According to r2SCAN+SOC, a (100) slab of ZrNi₂Al₅ (I4/mmm) (10.0 Å thick layer) has a density of electronic states g(E) within roughly 0.2 eV on either side of the Fermi level of 0.408 states/eV per atom. At the MVS level, a (112̄0) slab of TiAgIn (P6₃/mmc) (9.3 Å thick layer) shows a density of electronic states g(E) within roughly 0.2 eV on either side of the Fermi level of 0.953 states/eV per atom. At the r2SCAN meta-GGA level, a (101̄0) slab of La₆GaSb₂ (P6̄2m) (22.1 Å thick layer) shows a density of electronic states g(E) within roughly 0.2 eV on either side of the Fermi level of 1.280 states/eV per atom. According to HSE12, the (100) surface of YTiGe (I4/mmm) (6.0 Å film) has a density of electronic states g(E) within roughly 0.2 eV on either side of the Fermi level of 0.269 states/eV per atom, a spin polarisation near the Fermi level of 20.95 % and a largest atomic spin magnetic moment of 1.718 μB. At the BEEF-vdW level, a (001) slab of TiPd₂ (I4/mmm) (12.9 Å thick layer) shows a density of electronic states g(E) within roughly 0.2 eV on either side of the Fermi level of 0.909 states/eV per atom. According to mBEEF, LaRhAsO (P4/nmm) has a density of electronic states g(E) within roughly 0.2 eV on either side of the Fermi level of 0.540 states/eV per atom. At the DFT (PBEsol) level, a (010) slab of HfZr₂MoC₄ (C2/m) (4.8 Å thick layer) shows a density of electronic states g(E) within roughly 0.2 eV on either side of the Fermi level of 0.424 states/eV per atom. At the optPBE-vdW level, Po (Pm-3m) shows a density of electronic states g(E) within roughly 0.2 eV on either side of the Fermi level of 0.594 states/eV per atom and an average Fermi velocity of 15.68 10⁵ m/s. According to DFT (PBEsol), the (100) surface of V5Ga3 (I-4m2) (5.5 Å film) has a density of electronic states g(E) within roughly 0.2 eV on either side of the Fermi level of 1.116 states/eV per atom. At the r2SCAN meta-GGA level, a (100) slab of Ti₂Mo₃ (C2/m) (12.7 Å thick layer) shows a density of electronic states g(E) within roughly 0.2 eV on either side of the Fermi level of 1.054 states/eV per atom. At the r2SCAN+D3(BJ) level, a (110) slab of Ti₃RuPd₄ (P4/mmm) (11.2 Å thick layer) shows a density of electronic states g(E) within roughly 0.2 eV on either side of the Fermi level of 0.668 states/eV per atom. According to HSEsol, PdZrMoSe₆ (Cm) has a density of electronic states g(E) within roughly 0.2 eV on either side of the Fermi level of 0.160 states/eV per atom. According to DFT (PBEsol), a (010) slab of WIrRh (P2₁/m) (6.5 Å thick layer) has a density of electronic states g(E) within roughly 0.2 eV on either side of the Fermi level of 1.236 states/eV per atom. According to DFT (PBEsol), a (010)-oriented film of TiRu₃Al₂ (t_film ≈ 13 Å, surface ∥ parent {110}_cubic, outermost Al → Ga) has a density of electronic states g(E) within roughly 0.2 eV on either side of the Fermi level of 0.789 states/eV per atom. At the DFT (PBEsol) level, the (10-10) surface of Sc3RuPt2 (P-3m1) (15.8 Å film) shows a density of electronic states g(E) within roughly 0.2 eV on either side of the Fermi level of 0.522 states/eV per atom. According to DFT (PBEsol), a (101̄1) slab of Au₆Cu₇ (R3̄m) (4.2 Å thick layer) (remark: doubtful) has a density of electronic states g(E) within roughly 0.2 eV on either side of the Fermi level of 0.324 states/eV per atom. At the HSE06 hybrid DFT level, a (010) slab of LaNi₂Al₅ (Immm) (14.0 Å thick layer) shows a density of electronic states g(E) within roughly 0.2 eV on either side of the Fermi level of 0.335 states/eV per atom. According to HSE06 hybrid DFT, the (010) surface of W2CoNi (C2/m) (4.2 Å film) has a density of electronic states g(E) within roughly 0.2 eV on either side of the Fermi level of 0.464 states/eV per atom, a spin polarisation near the Fermi level of 13.04 % and a largest atomic spin magnetic moment of 1.974 μB. According to r2SCAN meta-GGA, a (001) slab of TaPt₂Pd (Pmmn) (14.5 Å thick layer) has a density of electronic states g(E) within roughly 0.2 eV on either side of the Fermi level of 0.432 states/eV per atom. According to HSE06 hybrid DFT, Ag₃In (Pmmn) has a density of electronic states g(E) within roughly 0.2 eV on either side of the Fermi level of 0.281 states/eV per atom. At the LDA (VWN) level, a (001) slab of NbPtAu (Cmcm) (11.6 Å thick layer) shows a density of electronic states g(E) within roughly 0.2 eV on either side of the Fermi level of 0.893 states/eV per atom. At the DFT (PBEsol) level, the (11-20) surface of Ag3Cu (R-3m) (4.2 Å film) shows a density of electronic states g(E) within roughly 0.2 eV on either side of the Fermi level of 0.300 states/eV per atom. According to rev-vdW-DF2, a (110) film of HfTiNbSn (about 12 Å thick, with Al for the outermost Sn) has a density of electronic states g(E) within roughly 0.2 eV on either side of the Fermi level of 1.040 states/eV per atom. According to DFT (PBEsol), YPo (Fm3̄m) has a density of electronic states g(E) within roughly 0.2 eV on either side of the Fermi level of 0.672 states/eV per atom and an average Fermi velocity of 6.877 10⁵ m/s. At the r2SCAN+SOC level, a (100) slab of SrZnGa (Imm2) (9.2 Å thick layer) shows a density of electronic states g(E) within roughly 0.2 eV on either side of the Fermi level of 0.474 states/eV per atom. According to r2SCAN meta-GGA, a (001) slab of SrLa₄Se₅ (I4/mmm) (15.1 Å thick layer) has a density of electronic states g(E) within roughly 0.2 eV on either side of the Fermi level of 0.422 states/eV per atom. According to HSE06 hybrid DFT, the (110) surface of MgSc2Ni (P4/mmm) (9.0 Å film) has a density of electronic states g(E) within roughly 0.2 eV on either side of the Fermi level of 0.684 states/eV per atom. At the rev-vdW-DF2 level, a two-dimensional (2D) nanosheet of WVS₄ (Cm) (1-layer slab) shows a density of electronic states g(E) within roughly 0.2 eV on either side of the Fermi level of 0.531 states/eV per atom. According to DFT-LDA, YCo₂AlC (Cmcm) has a density of electronic states g(E) within roughly 0.2 eV on either side of the Fermi level of 0.574 states/eV per atom. At the r2SCAN+D3(BJ) level, a two-dimensional (2D) nanosheet of Hf₂TaSe₄Te₂ (C2/m) (number of layers: 2) shows a density of electronic states g(E) within roughly 0.2 eV on either side of the Fermi level of 0.347 states/eV per atom. At the HSE06 hybrid DFT level, a (010) film of La6Ag5Al (about 8 Å thick ({110} on the underlying cubic axes)) shows a density of electronic states g(E) within roughly 0.2 eV on either side of the Fermi level of 0.737 states/eV per atom. According to DFT (PBEsol), Mg4Zr5 (I4/mmm) has a density of electronic states g(E) within roughly 0.2 eV on either side of the Fermi level of 1.030 states/eV per atom, a G_VRH of 32.16 GPa, a VRH Young's modulus of 83.57 GPa, an elastic stiffness c11 of 138.5 GPa, an elastic stiffness c12 of 20.48 GPa and an elastic stiffness c13 of 53.87 GPa.